First-principles data

When a sheet of InGaSSe in P3m1 (3 layers) is calculated with PET-OMAD-S+D3(BJ) (machine-learned potential), the cleavage energy is 0.53 J/m2.

When a 2D sheet of Bi4AsTe4Cl in C2/m (2-layer stack) is calculated with PET-OMat-S+D3(BJ) (machine-learned potential), the cleavage energy is 0.42 J/m2.

When a 2D sheet of In6TeSSe4 in Cm (2-layer stack) is calculated with PBE+D3(BJ), the cleavage energy is 0.31 J/m2.

When a 2D sheet of carbon in Fmmm (layer count 1) is calculated with rev-vdW-DF2, the cleavage energy is 0.35 J/m2.

We ran PBE+D3(BJ) on a 2D sheet of rhombohedral dibismuth tritelluride in R-3m (2-layer stack) and found that its cleavage energy is 0.46 J/m2.

We ran PBE+D3(BJ) on a 2D sheet of argentic fluoride in P21/c (2-layer stack) and found that its cleavage energy is 0.57 J/m2.

We ran PBE+D3(BJ) on a 2D sheet of TlGa3Ge4Te4 in Cm (layer count 1) and found that its cleavage energy is 0.37 J/m2.

We ran PBE+D3(BJ) on a 2D sheet of ordered AlSe0.5S0.5 in P-3m1 (2-layer stack) and found that its cleavage energy is 0.27 J/m2.

When a 2D sheet of lanthanum tritelluride in Cmcm (layer count 1) is calculated with PBE+D3(BJ), the cleavage energy is 0.52 J/m2.

We ran SevenNet-0+D3(BJ) (machine-learned potential) on a 2D sheet of barium tin tetrafluoride in P4/nmm (2-layer stack) and found that its cleavage energy is 0.22 J/m2.

When a 2D sheet of SnCuO2 in P4mm (layer count 1) is calculated with PBE+D3(BJ), the cleavage energy is 0.36 J/m2.

We ran r2SCAN+D3(BJ) on a 2D sheet of 4H-stannic sulfide (layer count 1) and found that its cleavage energy is 0.28 J/m2.